Compound  Space group  Method  Remark  Result
GaAl$_2$P$_3$O$_{12}$  #5  r2SCAN  signs depend on the cell's orientation  piezoelectric charge coefficient d14 0.7 pC/N; piezoelectric charge coefficient d16 8.3 pC/N; piezoelectric charge coefficient d21 3.6 pC/N; piezoelectric charge coefficient d22 -3.1 pC/N; piezoelectric charge coefficient d23 -0.5 pC/N; piezoelectric charge coefficient d25 1.2 pC/N
ScZn$_2$BiO$_6$  #146  r2SCAN  signs depend on the cell's orientation  piezoelectric charge coefficient d11 -0.9 pC/N; piezoelectric charge coefficient d14 -1.9 pC/N; piezoelectric charge coefficient d15 7.9 pC/N; piezoelectric charge coefficient d22 -0.5 pC/N; piezoelectric charge coefficient d31 2.6 pC/N; piezoelectric charge coefficient d33 1.4 pC/N
SnCrGeO$_6$  #102  r2SCAN+U and HSE06  signs depend on the cell's orientation  piezoelectric charge coefficient d15 -38.3 pC/N; piezoelectric charge coefficient d31 -0.1 pC/N; piezoelectric charge coefficient d33 0.3 pC/N
SnI$_2$O$_6$F$_2$  #4  r2SCAN+rVV10 and r2SCAN  signs depend on the cell's orientation  piezoelectric charge coefficient d14 1.4 pC/N; piezoelectric charge coefficient d16 -7.6 pC/N; piezoelectric charge coefficient d21 0.6 pC/N; piezoelectric charge coefficient d22 2.5 pC/N; piezoelectric charge coefficient d23 -1.6 pC/N; piezoelectric charge coefficient d25 0.7 pC/N